First-principles data

Fe5Rh in Cmmm, No. 65
functional: r²SCAN
maximum ρλ over the transport axes: 15.8 ×10⁻¹⁶ Ω m²
degree of spin polarization of the current: 52 %